DFT results

Task: estimate the MS1 result for Sr3Ca2Al5Sn (space group P-6m2) (remark: doubtful: it includes the strain energy of another functional's geometry).
Answer: formation energy from the elements -0.36 eV atom⁻¹

Task: estimate the PET-OMat-S+D3(BJ) (machine-learned potential) result for Lu on the La site (Lu_La) in LaCuO2 (space group P63/mmc, No. 194) (1 out of 8).
Answer: substitutional energy -0.17 eV